Compound & Case & Theory & Remark & Result \\
\hline
initially bare Ru(0001), after adsorbing 1.3 O per nm² & 0.76 nm² cell & RPBE//r2SCAN+rVV10 & r2SCAN+rVV10 missed its lab check on level shifts & work function 4.87 eV; change in work function from the unmodified surface 0.07 eV \\
amorphous Al$_2$O$_3$ with 7.2 OH/nm² & reaction [C5H7O2]* + AlMe2(OiPr) → Me* + [C5H7O2]AlMe(OiPr)* (AlMe2(OiPr) = isopropoxodimethylaluminium) at a full inhibitor layer of acetylacetone (enol) (bound by Hacac + OH* → C5H7O2* + H2O; 3.6 per nm²), 1.11 nm² cell & rev-vdW-DF2//r2SCAN+rVV10 & not checked against measurements; a higher saddle may lie on the way; an unconfirmed saddle; one patch of a glass that a learned potential made; the slab has a lower form & apparent barrier (transition state vs. separated reactants) 0.84 eV; transition-state energy relative to the adsorbed state 2.28 eV \\
amorphous In-Ga-Zn oxide (In:Ga:Zn = 4:2:3) & O atom (of a hydroxyl; neighbours Zn at 2.03 Å (which has 4 O), Zn at 2.05 Å (5 O), In at 2.26 Å (5 O); H at 0.979 Å; 0.98 Å from the defect) at interstitial H (charge +1; as a hydroxyl; nearest metals Zn at 2.3 Å, Zn at 2.4 Å, Zn at 2.4 Å, In at 2.5 Å and Ga at 3.0 Å), 1 eV broadening, energy scale calibrated to ZnO's measured peak & r2SCAN with half a core hole & such values missed their lab check; a learned potential made the glass & E$_{onset}$ (O K-edge, σ = 0.25 Mb) 533.77 eV; center of gravity of the O K-edge absorption from 528 to 548 eV 539.87 eV; oxygen K-shell absorption peak energy E$_p$ (only peak) 538.2 eV \\
amorphous TiO2 & one Ar atom, at one cell's bottleneck, centred 1.16 Å from the nearest atom of the undisturbed glass, closest contact Ar to Ti 2.50 Å & r2SCAN+rVV10 & not checked against measurements; a learned potential made the glass; bonds of the glass change; the gas only turns or shifts at the saddle; the barrier is only a lower bound for its path; a lower path may be missing & E$_a$ for permeation (highest transition state on the easiest route through the glass vs. the free gas) 4.33 eV; percolation barrier for diffusion through the glass, measured from the deepest site 3.48 eV; permeation-barrier zero-point correction ΔE$_{ZPE}$ 0.03 eV \\